Simulation summary

β-Si3N4(0001) with 6.0 NH2 and 6.0 NH per nm², band of the N-H stretch of hydrogen-bonded NH bonded to two Si (one mode per cell) at the reacting site after the step N-HfCl(NH2)2* + NH3 → N-Hf(NH2)3* + HCl (earlier: HfCl4 binds at N-H and loses Cl as HCl, then NH3 replaces the grafted group's Cl with NH2, releasing HCl (twice)), 1.5 nm² cell
functional: r2SCAN+rVV10
remark: the product may have lower forms
bond length averaged over the stretching bonds: 1.019 angstrom
Cartesian IFC between the bonded atoms in the bond direction: 38.5 eV/Å²
length of the H···N hydrogen bond: 2.09 angstrom

glassy ZnSnO3, reaction Sn-O + H2O → Sn-OH + H-O of one molecule with one Sn-O bond, at one 2.02 Å bond picked for a low transition state, with the attacked Sn bonded to 5 O, and the leaving O to 1 Zn and 2 Sn at angles of 117° and 141° to the bond
functional: transition-state theory on r2SCAN+rVV10
remark: not checked against measurements; a learned potential made the glass; other bonds change too; includes the molecule's move from another atom, where it may react more easily; rough, as the saddle's unstable mode wasn't resolved; no tunnelling or back reaction
log10 of the pre-exponential factor in s⁻¹ at 25 °C, including the zero-point contribution: 13.2
log10 of the pre-exponential factor in s⁻¹ at 400 °C, including the zero-point contribution: 13.1
log10 of the pre-exponential factor in s⁻¹ at 900 °C, including the zero-point contribution: 13.1

the reaction Zr(N(CH3)2)* → Zr(CH3NCH2)* + H* on Al-terminated D023-ZrAl3(110)
functional: harmonic transition-state theory on RPBE//rev-vdW-DF2
remark: the barrier may be too low, as DFT didn't follow the whole path
log10 kf(200 °C) in s⁻¹: 0.3
log10 kf(300 °C) in s⁻¹: 2.3
log10 kf(400 °C) in s⁻¹: 3.7
300 °C reverse rate constant per site at unit coverages, log10(k/s⁻¹): 7.9

zinc-blende GaSb [F-43m], interstitial K, in the growth that favours it most, with chemical potentials relative to the elements of -1.03 eV for K
functional: r2SCAN+rVV10 with HSE06 band edges + a hydrogenic model with r2SCAN's band mass
remark: an unsure finite-size correction; a lower state may be missing; not checked against measurements
formation energy at the VBM for charge state 0: 2.62 eV

cleavage of the In–O bond by H2O2 (O–O bond retained) in water for the InF2(H2O)-OIn(OH)2(H2O) cluster model of In2O3, 3 further explicit waters, etchant at 1 mol/L, a path on which the metal first binds the new group
functional: PBE0-D3(BJ)/SMD//B3LYP-D4
remark: this method missed its lab check; includes the metal's uptake of water; the metal may hold too few waters; forms with a further bridge, which can be much lower, were left out
G_rel of the reactant complex (RC) at 25 °C, with the infinitely separated reactants set to zero: -56.1 kJ mol⁻¹
Gibbs free energy of the first transition state (In-O bond formation) relative to the separated reactants at 25 °C: -28.1 kJ mol⁻¹
relative Gibbs energy of intermediate 1 (bond intact, new group other than H2O on the metal center, 25 °C, separated reactants = 0): -52.5 kJ mol⁻¹
Gibbs free energy of the second intermediate (bond intact, new non-water ligand on the metal) relative to the separated reactants at 25 °C: -50.7 kJ mol⁻¹
product-complex free energy at 25 °C, referenced to the free reactants: -31.3 kJ mol⁻¹

Nb at the Σ5 (210)[001] symmetric tilt grain boundary in fcc Ir, one solute atom per 0.83 nm²
functional: RPBE
remark: the same calculation in r2SCAN missed its lab check
minimum segregation energy over all sites, relative to a substitutional site in bulk Ir (negative if bound): -0.19 eV

4H-carborundum [P6_3mc], (Ti(Si)–O(C)) defect complex, 4H polytype, charge +1, spin 1/2, on the hexagonal site of C and the quasi-cubic site of Si, about Cs symmetry, nucleus: Si with 3 C at 1.83 to 1.86 Å and 1 O at 1.92 Å, 3.04 Å from the atom with the most spin
functional: DD-PBE0 on HSE06 geometries
remark: the isotropic part lacks core polarization
²⁹Si isotropic hyperfine coupling constant: -9.28 MHz
anisotropic part b of the silicon-29 hyperfine interaction (where A∥ = a + 2b): 0.20 MHz

HfN [Fm-3m], added Ag atom, having taken the site of one N, which it pushed off
functional: r2SCAN
partial charge on silver from Bader analysis: -1.11 e
local magnetic moment on Ag: 0 Bohr magnetons
trace of the relaxation volume tensor: 27.6 Å^3
shortest Ag-N interatomic distance: 2.03 angstrom
shortest Ag-Hf interatomic distance: 2.44 angstrom

F diffusion along the Σ13 (510)[001] symmetric tilt grain boundary in bcc W
functional: RPBE
remark: the same calculation in r2SCAN missed its lab check
activation enthalpy of diffusion in the [001] direction, including any defect formation enthalpy: 0.68 eV
activation enthalpy of diffusion in the [1-50] direction, including any defect formation enthalpy: 3.40 eV
activation energy difference relative to bulk diffusion, along the easiest direction: -0.46 eV
activation energy in the easiest direction minus the bulk value, plus the segregation energy: -3.82 eV

polar o-phase (Pca21) ZrO2 (001) film with 6 layers of metal ions and vacuum on both sides, polar axis c, 1×2 cell, with 2 × (OH⁻ added on the positive face and H⁺ added on the negative face), doped with 2 Y for Zr and 1 O vacancy per 53 Å² cell, dopants in the outermost cation layer at the polarization's negative face
functional: r2SCAN+rVV10
remark: not checked against measurements; includes a lasting rearrangement of the host
dopant-induced mean bond-vector change of cation layer 1 (layers counted from the polarization's positive face): 0.00 angstrom
dopant-induced mean bond-vector change of cation layer 2 (layers counted from the polarization's positive face): 0.01 angstrom
dopant-induced mean bond-vector change of cation layer 3 (layers counted from the polarization's positive face): 0.02 angstrom
dopant-induced mean bond-vector change of cation layer 4 (layers counted from the polarization's positive face): 0.08 angstrom
dopant-induced mean bond-vector change of cation layer 5 (layers counted from the polarization's positive face): 0.33 angstrom
dopant-induced mean bond-vector change of cation layer 6 (layers counted from the polarization's positive face): 0.46 angstrom

ordered AlSb0.75As0.25 [P-43m], Cl(i) defect, an ordered alloy
functional: DD-RSH-CAM
distance between Cl and its nearest neighbor Al in the +1 charge state: 2.26 angstrom

α-cristobalite SiO2(101) with 4.9 single silanols per nm², Si atom (in C4H13N2O3Si; bonded to H and 2 N, and to O of the surface) of the adsorbed product of the step O-SiH(NMe2)2* + O3 → O-SiH(NMe2)(NMeCH2-OOOH)* (earlier: SiH(NMe2)3 binds at O-H and loses NMe2 as HNMe2), coverage 0.61 per nm²
functional: PBEsol ΔSCF on r2SCAN+rVV10 geometries
remark: not checked against measurements; the product may have lower forms
core-level Si 2p3/2 binding-energy shift relative to Si bonded to H and 3 N in gaseous SiH(NMe2)3: 1.24 eV